Computed values

interstitial O near the interface of amorphous Al2O3 on amorphous InGa3Zn2O8, 2.9 Å into the amorphous Al2O3 from interface 2, bonded to 4 Al at charge +2, bonded to 3 Al at charge -2
functional: HISS
remark: one site in one model; shallow levels aren't counted; the defect moves or rebonds away from this site
stable charge state at the VBM of amorphous InGa3Zn2O8: 2 e
stable charge q with the Fermi energy at the amorphous InGa3Zn2O8 conduction-band edge: -2 e